Calculated properties

Formula, Symmetry, System, Method, Remark, Result
amorphous InGaZnO4 with a low mass density of 4.75 g cm⁻³, -, "O atom (neighbours Ga at 1.85 Å (which has 4 O), Ga at 1.89 Å (4 O), Zn at 1.91 Å (3 O)), sample 2, generated by quenching, no defect introduced, smeared by 1 eV, energy axis anchored to the peak position measured for ZnO", LAK with a full core hole on r²SCAN geometries, not checked against measurements; a learned potential made the glass, "O K-edge absorption cross section at the 1st of 2 peaks 1.62 Mb; O K-edge XANES peak height (absolute cross section, 2nd of 2 peaks) 0.56 Mb"
a-HfO2-coated a-In3GaZn2O8, -, Zn atom (bonded to 3 O at 1.91 to 2.01 Å and 1 N at 2.07 Å; bonded to the added N; 1.4 Å into the amorphous In3GaZn2O8 from the interface) at N on O's site with added H (charge 0; 2.4 Å into the amorphous In3GaZn2O8 from the interface) in a stack, PBEsol ΔSCF on HSE06 geometries, atoms' shifts narrowly missed their lab check; one small model of the interface; a lower structure may be missing, "Zn 2p BE shift vs. the same atom without the defect 0.15 eV; Zn 2p chemical shift due to initial-state effects, relative to the same atom in the defect-free system 0.33 eV; final-state relaxation contribution to the Zn 2p BE shift vs. the same atom with no defect -0.18 eV"
Si2N2O (amorphous), -, "reaction Si-O + H2 → Si-H + H-O of one molecule with one Si-O bond, site selected as typical, Si–O distance 1.64 Å, first shell of 1 O and 3 N for the attacked Si and 2 Si for the leaving O, Si–O–Si = 157°", r²SCAN+rVV10, this method missed its lab check on reaction energies; a learned potential made the glass, "ΔGr (T = 25 °C, pi = 1 bar for every gas) 2.37 eV; ΔGr (T = 400 °C, pi = 1 bar for every gas) 2.84 eV; ΔGr (T = 900 °C, pi = 1 bar for every gas) 3.47 eV"
dissociation of NbI5⁻ into NbI4 and I⁻ in the gas phase, -, -, ωB97M-V//ωB97X-D3(BJ), not checked against measurements; far from the other functionals, dissociation energy (T = 0 K) 1.97 eV
pristine molybdenum (110) substrate, -, "O atom (bonded to C, and to 2 Mo of the surface) of intact adsorbed CF3COOH, surface coverage 0.89 nm⁻²", RPBE ΔSCF on r²SCAN+rVV10 geometries, "its lab check passed, but had no case like this", O 1s core-level binding energy relative to EF (calibrated against one experimental peak) 531.43 eV
zinc-blende GaAs, F-43m, "As on Ga's site, charge +1, spin 1/2, about Td symmetry, nucleus: Ga with 4 As at 2.44 to 2.47 Å, 2.47 Å from the atom with the most spin, mean of 12 alike", DD-PBE0 on HSE06 geometries, the isotropic part lacks core polarization, A_iso(⁶⁹Ga) -8.89 MHz; Ga-69 dipolar hyperfine constant A_dip (A∥ = A_iso + 2A_dip) 0.69 MHz
clean TiN(100) surface, -, "(1-ethyl-1,4-cyclohexadiene)(ethylbenzene)ruthenium adsorbed on a full inhibitor layer of ethanol (bound by EtOH → C2H5O* + ½ H2; 6.7 per nm²), less one molecule per cell,, 1.78 nm² periodic slab, gas held at 10 Pa", transition-state theory on rev-vdW-DF2//r²SCAN+rVV10, not checked against measurements; its electronic state is in doubt; with estimated vibrations, "log10 of the fractional coverage of physisorbed or chemisorbed intact molecules in equilibrium with the gas at 250 °C, not counting reactions -9.7"
free pair of neutral potassium and yttrium atoms, -, "lowest electronic state found, relative to the separated-atom limit", scalar-relativistic r²SCAN, not checked against measurements, pair potential V(r) at r = 1.2 Å 65.49 eV; pair potential V(r) at r = 1.3 Å 45.85 eV; pair potential V(r) at r = 1.4 Å 32.49 eV; pair potential V(r) at r = 1.5 Å 23.10 eV; pair potential V(r) at r = 1.6 Å 16.48 eV; pair potential V(r) at r = 1.8 Å 8.383 eV
3C-gallium phosphide, -, "pair made of a vacancy on the P sublattice and a vacancy on the Ga sublattice, charge +2, spin 1, about Cs symmetry, nucleus: Ga with 4 P at 2.35 to 2.37 Å, 4.43 Å from the atom with the most spin, mean of 2 alike", PBEsol on HSE06 geometries, the isotropic part lacks core polarization, A_iso(⁶⁹Ga) -11.9 MHz; Ga-69 dipolar hyperfine constant A_dip (A∥ = A_iso + 2A_dip) 0.97 MHz
w-aluminum nitride, -, "As-for-N substitution, charge +1, spin 1/2, about C3v symmetry, nucleus: Al with 3 N at 1.85 to 1.88 Å and 1 As at 2.27 Å, 2.27 Å from the atom with the most spin, mean of 3 alike", HSE, -, ²⁷Al CQ 6.95 MHz; nuclear quadrupole coupling asymmetry η 0.58; site spin magnetisation (Voronoi-cell integration) 0.013 electrons; net s-electron spin within the atom's projector augmented-wave sphere -0.001 electrons; integrated p spin density inside the atomic PAW sphere 0.001 electrons; Nd↑ − Nd↓ in the atom's PAW sphere 0.003 electrons
process AlCl3(AsH3)(g) + e⁻ → AlCl2(AsH3)(g) + Cl⁺(g) + 2e⁻, -, -, PBE0-D3(BJ)//ωB97X-D3(BJ), not checked against measurements, thermodynamic energy threshold E_thr at 0 K 18.01 eV
Ru(EtCp)2 adsorbed on bare Rh(111), -, "coverage 1.01 per nm², intact", r²SCAN+rVV10, "this method missed its lab check; partly dissociated, with a bond stretched by over 18%", "adsorption energy, negative when adsorption is favourable -2.17 eV"
gas-phase reaction SiH3N(C(CH3)(NCH(CH3)2))(CH(CH3)2) → SiHN(C(CH3)(NCH(CH3)2))(CH(CH3)2) + H2, -, -, transition-state theory on PBE0-D3(BJ) with Lindemann falloff, the same calculation in ωB97M-V missed its lab check on main-group rates, log10 of the rate coefficient in s⁻¹ at 300 °C with N2 as bath gas at 100 Pa -6.4
"polar orthorhombic HfO2 whose cation sites are 3.12% La and 3.12% Sc, with 1.56% of the O sites vacant to compensate", -, "unstressed, one Hf30LaScO63 SQS, uniform polarization inversion, SA-type oxygen displacement across the cation planes, Pbcm structure on the path", LDA, not checked against measurements, "polarization reversal barrier 155.0 meV per formula unit; total energy change on polarization reversal with the dopant configuration frozen -2.0 meV per formula unit; c-axis spontaneous polarization, half the polarization change on switching 66.0 μC cm⁻²"
gaseous GaH3(CO), -, -, PBE0-D3(BJ), -, "Ga-H bond distance, center to ligand 1.557 Å; Ga-C bond distance, center to ligand 2.214 Å; partial charge on the central Ga from IAO population analysis 0.22 e; net Bader charge on the Ga center 1.16 e"
a 4-atom Ta cluster on bare TaC(100), -, unreacted with the surface, r²SCAN+rVV10, this method missed its lab check, energy of the heaped or upright form less the flat-lying form 3.16 eV
amorphous MgAl2O4 with one added Cu atom, -, averaged over the lowest-energy site in each cell, r²SCAN, not checked against measurements; a learned potential made the glass, trap level Et − Ev (+2/+1) 0.75 eV; trap level Et − Ev (+1/-1) 3.48 eV
"molecular O2 trapped interstitially in an amorphous In/Ga/Zn oxide, In:Ga:Zn = 3:1:1", -, "site: beside a void, form at q = 0: triplet O2, metal bonds: none on either O", HSE06 (relaxed in HSE06), "a learned potential made the glass; not checked against measurements, and a related check on crystals missed; one site in one model", correlation energy U -0.34 eV
polar orthorhombic (Pca21) ZrO2 with Co on 6.25% of the cation sites and compensating vacancies on 3.12% of the O sites, -, "stress-free, one quasi-random Zr30Co2O62 cell, single domain, axis 1 the long one and 3 along the polarization as counted from fluorite", r²SCAN+rVV10, not checked against measurements, "piezoelectric charge constant d33 -1.7 pm/V; piezoelectric charge constant d31 -2.1 pm/V; piezoelectric charge constant d32 -3.8 pm/V; piezoelectric charge constant d15 -2.9 pm/V; piezoelectric charge constant d24 8.5 pm/V; substrate-clamped piezoelectric response d33,f along c -3.59 pm/V"
clean Ge(001)-2×1, -, "reaction SiH4(g) → SiH3* + H* (dissociative adsorption; SiH3 goes to the Sn atom and H to the Ge atom) at the two atoms of one dimer (bare Ge and bare Sn), 2.56 nm² cell", r²SCAN+rVV10, the saddle covers only part of the step, transition-state interatomic distance of the Si–Sn bond made in the reaction 3.38 Å; transition-state interatomic distance of the H–Ge bond made in the reaction 1.62 Å; d(Si–H) at the TS (bond cleaved) 1.97 Å; lower bound on the imaginary mode frequency at the first-order saddle point 269 1/cm
intergranular diffusion of P along the Σ9 (221)[1-10] symmetric tilt boundary in fcc Cu, -, -, RPBE, the same calculation in r2SCAN missed its lab check, energy change on segregation from the lowest-energy site in bulk Cu (negative if energetically favourable) -0.51 eV
atomic O adsorbed on amorphous SiO2 with 4.1 F per nm², -, coverage 0.69 per nm², RPBE-D3//r²SCAN+rVV10, "not checked against measurements; distant slab atoms move, so it may depend on the cell's size; one small patch, and a learned potential made the glass; the surface is metastable, as it has a lower form; a bond of the surface opens", "adsorption energy, negative when adsorption is favourable -1.62 eV; adsorption energy referenced to half a gas-phase O2 molecule 1.28 eV"
gaseous WF5, -, "p = 10 Pa, p(N2) = 100 Pa", unimolecular rate theory on CCSD(T)//PBE0-D3(BJ), the same calculation in ωB97M-V missed its lab check on main-group rates, log10 of an upper bound on the total one-step unimolecular decomposition rate in s⁻¹ at 100 °C -45.1; log10 of an upper bound on the total one-step unimolecular decomposition rate in s⁻¹ at 200 °C -32.2; log10 of an upper bound on the total one-step unimolecular decomposition rate in s⁻¹ at 300 °C -23.7; log10 of an upper bound on the total one-step unimolecular decomposition rate in s⁻¹ at 400 °C -17.8
amorphous In-Zn-O with In:Zn = 2:1, -, "Zn atom (bonded to 4 O; 3.43 Å from the defect) at an O vacancy holding one H (charge +1; as H on metal; the missing O was bonded to 2 In and 2 Zn; nearest metals In at 2.1 Å, Zn at 2.2 Å, Zn at 2.6 Å, In at 2.6 Å and Zn at 3.3 Å)", r²SCAN, such values missed their lab check; a learned potential made the glass, ⁶⁷Zn quadrupole coupling C_Q (eQV_zz/h) -24.9 MHz; asymmetry parameter of the nuclear quadrupole interaction 0.34
gaseous IrCp(C2H4)(CO)⁻, -, "doublet, anion of: carbonyl(cyclopentadienyl)(ethylene)iridium", ωB97X-D3(BJ), the ion is at best metastable, zero-point energy 3.939 eV
SiClF(ads) → SiCl(ads) + F(ads) on Si-terminated C54-phase TiSi2(111), -, -, RPBE//rev-vdW-DF2, not checked against measurements, reaction energy for separately adsorbed reactants and products 0.26 eV
gas-phase reaction FeCpH(CO)2 → FeCpH(CO) + CO, -, -, r²SCAN-D4//PBE0-D3(BJ), this method missed its lab check, DH_298 (bond dissociation enthalpy) 223.9 kJ/mol
gas-phase dissociative electron attachment e⁻ + GaCl(NMe2)2 → GaCl(NMe2) + NMe2⁻, -, -, r²SCAN-D4//ωB97X-D3(BJ), not checked against measurements, thermodynamic energy threshold E_thr at 0 K 2.42 eV
gas-phase ligand exchange Cu(acac)2 + SiH2Cl2 → Cu(acac)Cl + SiH2ClOC(CH3)(CHC(CH3)(O)), -, acac: acetylacetonate, ωB97M-V//ωB97X-D3(BJ), not checked against measurements, "Δ‡H at 298 K (doublet PES, referenced to separated reactants) 46.1 kJ/mol"
single Au atom adsorbed on Al(111), -, -, r²SCAN+rVV10, -, nearest-neighbor Al distance at the saddle point of the minimum-barrier hop 2.43 Å; height above the topmost atom of the clean surface at the saddle point of the lowest-barrier hop 1.74 Å; absolute Hirshfeld spin moment of the adatom at the saddle point of the easiest hop 0.00 Bohr magnetons
diamond cubic Si, Fd-3m, "interstitial H, charge 0, spin 1/2, about D3d symmetry, nucleus: Si with 1 H at 1.62 Å and 3 Si at 2.32 Å, with the most spin, mean of 2 alike", r²SCAN on HSE06 geometries, this charge is never the stable one; probably depends on the cell's size, site spin magnetisation (Voronoi-cell integration) 0.157 electrons
a-Si3N4 with an areal density of 4.3 per nm² for NH2 and 4.3 per nm² for NH, -, "RuO4 adsorbed on a full inhibitor layer of 1,2,4-triazole (bound by triazole + NH2* → C2H2N3* + NH3; 3.4 per nm²), less one molecule per cell,, 1.16 nm² supercell", rev-vdW-DF2//r²SCAN+rVV10, not checked against measurements; one patch of a glass that a learned potential made; the slab has a lower form, energy change on adsorption of the intact molecule (negative if bound) -0.52 eV